DFT results

Formula, Symmetry, Method, L*, CIELAB a*, CIE 1976 b* coordinate, Chroma (C*_ab)
CoCuP, P4/nmm, DFT (r2SCAN), 74, 6, 8, 10
orthorhombic Mg2Pd8Se, Immm, DFT (r2SCAN), 80, -2, 4, 4
orthorhombic HfRhIn, Cmcm, DFT (r2SCAN), 77, 0.00, 6, 6
Ba2Ag3AuIn4, P-4m2, DFT (r2SCAN), 86, -1, 12, 12
trigonal Y3As2, P-3m1, r2SCAN+rVV10, 65, 11, 6, 13
rhombohedral ZnSnAs2, R3m, r2SCAN+rVV10, 67, 1, 0.00, 1
monoclinic Sr3Zn2Sn4, C2/m, DFT (r2SCAN), 75, 0.00, 2, 2
tetragonal Ca2AlGe2, P4/mbm, DFT (r2SCAN), 75, 0.00, 0.00, 0.00